{"formula": "a-InGaZnO4 (low density, 4.75 g/cc)", "case": "O atom (bonded to 2 Ga and 1 Zn; 3.60 Å from the defect) at interstitial H (charge -1; as a hydroxyl; nearest metals Ga at 2.4 Å, Zn at 2.6 Å, In at 2.8 Å, Zn at 3.3 Å and Zn at 3.4 Å)", "xc": "LAK on r2SCAN geometries", "remark": "such values missed their lab check; a learned potential made the glass; metals trap two of the electrons, and in HSE06 such forms are almost never as stable as charge +1; includes a lasting rearrangement of the glass; the sign means little, as η is near 1", "quadrupole coupling C_Q of ¹⁷O [MHz]": 4.11}